Simulation summary

harmonic transition-state theory on optB88-vdW//rev-vdW-DF2 gives dissociation of adsorbed Al(Me-amd)(C₂H₅) into adsorbed Al(C₂H₅) and adsorbed Me-amd on the Al/Ir-terminated (110) surface of IrAl (Me-amd: N,N'-dimethylacetamidinate) (remark: the same calculation in rev-vdW-DF2 missed its lab check on barriers; the saddle has no imaginary mode on a rigid slab) a base-10 logarithm of the forward reaction rate constant in s⁻¹ at 200 °C of 10.4, a base-10 logarithm of the forward reaction rate constant in s⁻¹ at 300 °C of 10.9, a base-10 logarithm of the forward reaction rate constant in s⁻¹ at 400 °C of 11.2 and a log10(k_rev/s⁻¹) at 300 °C, per site at unit coverages of 10.6.
rev-vdW-DF2 gives CHNH₂* → CNH₂* + H* on C49 TiSi₂(021) (Si-terminated, a < c < b setting) (remark: this method missed its lab check) a forward activation barrier from the adsorbed reactant of 0.85 eV.
r2SCAN-D4/SMD//B3LYP-D4 with 12 explicit outer waters gives the aqueous equilibrium [Cu(SO4)(H2O)2]⁻ + SO4²⁻ ⇌ [Cu(SO4)2]³⁻ + 2 H2O (ligand, in any protonation state: sulfate) (remark: the same calculation in ωB97M-V/SMD missed its lab check; the method's mean absolute error on like measurements is 1.9 log units) a lg K for complex formation at 25 °C of -3.3.
LAK on r2SCAN geometries gives a Ga atom (bonded to 4 O; 3.47 Å from the defect) at an O vacancy holding one H (charge +1; as H on metal; the missing O was bonded to 3 Ga; nearest metals Ga at 1.8 Å, Ga at 1.8 Å, Ga at 2.2 Å, Ga at 3.5 Å and Ga at 3.9 Å) in amorphous In-Ga mixed oxide with a molar In-to-Ga ratio of 1:5 (remark: such values missed their lab check; a learned potential made the glass; the sign means little, as η is near 1) a ⁷¹Ga quadrupole coupling constant (C_Q) of 18.8 MHz.